Calculated properties

tetragonal BBaN3PbSr [I4/mmm, no. 139] by MN15 -> optical absorption threshold at 10 per micron 3.494 eV, R(589 nm) 19.27 %, RI at 589 nm 2.564, optical extinction coefficient at a wavelength of 589 nm 0.000, RI at 193 nm 1.441, optical extinction coefficient at a wavelength of 193 nm 2.082
rhombohedral HfO6Pb2Zr [R-3, no. 148] by SCAN -> optical absorption threshold at 10 per micron 3.590 eV, R(589 nm) 19.18 %, RI at 589 nm 2.558, optical extinction coefficient at a wavelength of 589 nm 0.000, RI at 193 nm 2.512, optical extinction coefficient at a wavelength of 193 nm 1.952